DFT results

According to DFT-PBEsol, monoclinic PbZnSn2SeS3 (space group Cm) has an average distance from the Zn site to its 6 nearest neighbors of 2.740 Å.